Ga7Sn8RuF40 (#2) was studied in DFT (r2SCAN), where its volumetric mass density equals 4.88 g cm⁻³, its decomposition energy (negative if stable) equals 52 meV per atom and its atomization energy per atom equals 4.17 eV atom⁻¹.

SnGeO3 (#148) was studied in r²SCAN+rVV10, where its volumetric mass density equals 5.44 g cm⁻³, its decomposition energy (negative if stable) equals 22 meV per atom and its atomization energy per atom equals 4.94 eV atom⁻¹.

Within DFT (r2SCAN), cubic double perovskite Sr2AlSbO6 is found to have a volumetric mass density of 5.94 g cm⁻³, a decomposition energy (negative if stable) of -26 meV per atom and an atomization energy per atom of 5.44 eV atom⁻¹.

Hg7As4Br6 (Pa-3) (no spin) was studied in r²SCAN+rVV10, where its volumetric mass density equals 7.58 g cm⁻³ and its atomization energy per atom equals 1.92 eV atom⁻¹.

ScZr3N4 (#221) was studied in DFT (PBEsol), where its volumetric mass density equals 6.69 g cm⁻³, its decomposition energy (negative if stable) equals 0 meV per atom and its electronic density of states at the Fermi level N(EF) equals 0.28 per eV per atom.

Within DFT (r2SCAN), TiNb2O6 (P321) is found to have a volumetric mass density of 5.42 g cm⁻³, a decomposition energy (negative if stable) of 49 meV per atom, an atomization energy per atom of 6.77 eV atom⁻¹ and an electronic density of states at the Fermi level N(EF) of 0.40 per eV per atom.

CaMgS2 (#166) was studied in DFT (r2SCAN), where its volumetric mass density equals 2.64 g cm⁻³, its decomposition energy (negative if stable) equals 29 meV per atom and its atomization energy per atom equals 4.46 eV atom⁻¹.

Within r²SCAN+rVV10, AgMg2GaS4 (#121) is found to have a volumetric mass density of 3.37 g cm⁻³, a decomposition energy (negative if stable) of 26 meV per atom and an atomization energy per atom of 3.89 eV atom⁻¹.

Within r²SCAN+rVV10, Hg4CdTeSe4 (R3m) is found to have a volumetric mass density of 7.52 g cm⁻³, a decomposition energy (negative if stable) of 26 meV per atom, an atomization energy per atom of 2.06 eV atom⁻¹ and an electronic density of states at the Fermi level N(EF) of 0.03 per eV per atom.

beta-sodium metaaluminate was studied in DFT (r2SCAN), where its volumetric mass density equals 2.77 g cm⁻³, its decomposition energy (negative if stable) equals -107 meV per atom and its atomization energy per atom equals 5.40 eV atom⁻¹. As measured, it has a density of 2.69 g/cm³.

Sc4TeS2 (#63) was studied in DFT (r2SCAN), where its volumetric mass density equals 4.32 g cm⁻³, its decomposition energy (negative if stable) equals 26 meV per atom, its atomization energy per atom equals 5.06 eV atom⁻¹ and its electronic density of states at the Fermi level N(EF) equals 0.60 per eV per atom.

Within r²SCANh, Lu7InTa8O32 (#5) is found to have a volumetric mass density of 9.38 g cm⁻³ and a decomposition energy (negative if stable) of 5 meV per atom.

Within r²SCAN+rVV10, CrCd16Sn15As24P8 (#1) is found to have a volumetric mass density of 5.46 g cm⁻³, a decomposition energy (negative if stable) of 28 meV per atom, an atomization energy per atom of 2.96 eV atom⁻¹ and an electronic density of states at the Fermi level N(EF) of 0.00 per eV per atom.

Within DFT (r2SCAN), Cu2MnTe3 (P21/m) is found to have a volumetric mass density of 6.35 g cm⁻³, a decomposition energy (negative if stable) of 18 meV per atom, an atomization energy per atom of 3.22 eV atom⁻¹ and an electronic density of states at the Fermi level N(EF) of 0.39 per eV per atom.

Y3BiRu4O14 (#166) was studied in DFT (r2SCAN), where its volumetric mass density equals 6.91 g cm⁻³, its decomposition energy (negative if stable) equals 4 meV per atom and its atomization energy per atom equals 5.77 eV atom⁻¹.

CuHf4N3 (#166) was studied in DFT (r2SCAN), where its volumetric mass density equals 12.95 g cm⁻³, its decomposition energy (negative if stable) equals 81 meV per atom, its atomization energy per atom equals 6.94 eV atom⁻¹ and its electronic density of states at the Fermi level N(EF) equals 0.25 per eV per atom.

Within DFT (r2SCAN), Pd3Ga7 (#229) is found to have a volumetric mass density of 7.92 g cm⁻³, a decomposition energy (negative if stable) of -14 meV per atom, an atomization energy per atom of 3.64 eV atom⁻¹ and an electronic density of states at the Fermi level N(EF) of 0.20 per eV per atom.

Within DFT (r2SCAN), beta-YDS (#12) is found to have a volumetric mass density of 4.01 g cm⁻³, a decomposition energy (negative if stable) of -23 meV per atom and an atomization energy per atom of 6.91 eV atom⁻¹. Experiment gives Y2Si2O7 (C2/m) a density of 4.05 g/cm³ (keiviite, monoclinic, thortveitite group).

BaSr7Bi16O48 (P-31m) was studied in hybrid DFT (HSE06), where its volumetric mass density equals 6.96 g cm⁻³ and its decomposition energy (negative if stable) equals 23 meV per atom.

Within DFT (r2SCAN), RaCrO4 (#88) is found to have a volumetric mass density of 5.72 g cm⁻³, a decomposition energy (negative if stable) of 33 meV per atom and an atomization energy per atom of 5.22 eV atom⁻¹.

wurtzite-stannite CZGS (#31) was studied in DFT (r2SCAN), where its volumetric mass density equals 4.41 g cm⁻³, its decomposition energy (negative if stable) equals 6 meV per atom and its atomization energy per atom equals 3.68 eV atom⁻¹. In the lab, Cu2ZnGeS4 (Pmn21) shows a density of 4.37 g/cm³ (orthorhombic wurtz-stannite, observed).

Within DFT (r2SCAN), Li2Pt3Si (#166) is found to have a volumetric mass density of 11.23 g cm⁻³, a decomposition energy (negative if stable) of 26 meV per atom, an atomization energy per atom of 4.88 eV atom⁻¹ and an electronic density of states at the Fermi level N(EF) of 0.27 per eV per atom.

Within DFT (r2SCAN), BGGS (#143) is found to have a volumetric mass density of 3.79 g cm⁻³, a decomposition energy (negative if stable) of 18 meV per atom and an atomization energy per atom of 4.01 eV atom⁻¹. As measured, BaGa2GeS6 (trigonal, R3) has a density of 3.902 g/cm³ (X-ray density).

Zn8In7GeP8S8 (#160) was studied in B3LYP, where its volumetric mass density equals 4.13 g cm⁻³ and its decomposition energy (negative if stable) equals 87 meV per atom.